Calculated properties

Compound; Case; Method; Minimum C-C bond distance at the defect site [angstrom]; Interatomic distance d_Mg–C from the defect Mg, averaged over 2 adjacent C atoms [angstrom]
4H-silicon carbide; pair made of a Mg dopant on a Si site and a C interstitial, 4H, q = +1, Cs symmetry; HSE06 at r²SCAN's lattice; 1.517; 1.901